Task: estimate the LDA result for BiVN2F2 in Cmmm (+6.75% shear strain between [001] and [100]).
Answer: density of states within about 0.2 eV of the Fermi level 0.446 states/eV per atom, spin polarisation near the Fermi level 41.73 %, largest spin moment on one atom 0.953 μB, energy relative to the unstrained cell 14.89 meV/atom and shear stress 5.342 GPa

Q: What does MACE-MPA-0+D3(BJ) (machine-learned potential) give for trigonal TiSnS₂Se₂ in #156?
A: The volume is 22.3 Å³/atom.

Q: What does PBEsol give for orthorhombic Mo₂RhPt intermetallic in #25?
A: The density of states within about 0.2 eV of the Fermi level is 0.863 states/eV per atom.

Q: What does LDA give for tetragonal VFe₂Co intermetallic in #123 (remark: doubtful)?
A: The density of states within about 0.2 eV of the Fermi level is 1.060 states/eV per atom, the mean Fermi velocity is 2.052 10⁵ m/s, the spin polarisation near the Fermi level is -66.59 % and the largest spin moment on one atom is 1.659 μB.

Task: estimate the PBEsol result for monoclinic Tl₂Ga₂SbBi₃ in #6 (biaxial ε∥ = -2.4%, (001) plane).
Answer: lattice constant a 4.338 Å, lattice constant b 4.325 Å, lattice constant c 11.98 Å, density 9.713 g/cm³, mean distance to the nearest neighbour 2.966 Å and shortest distance from Ga to its first shell of neighbours 2.785 Å

Task: estimate the PET-OMAD-S (machine-learned potential) result for orthorhombic WPO₅ in #62 (biaxial ε∥ = +1%, (001) plane).
Answer: energy relative to the unstrained cell 1.838 meV/atom and mean in-plane stress, positive in tension 2.064 GPa

In experiments on unstrained TiO2 (brookite, Pbca), the band gap is 3.2 eV (approximate).
Task: estimate the PBEsol result for brookite TiO₂ in #61 (biaxial ε∥ = +0.8%, (010) plane).
Answer: calculated band gap 2.28 eV

Task: estimate the PBEsol result for ScAlN2 in P4/mmm (+2% uniaxial strain along [100]) (remark: doubtful).
Answer: lowest optical phonon at the zone centre (negative if imaginary) 166.0 cm⁻¹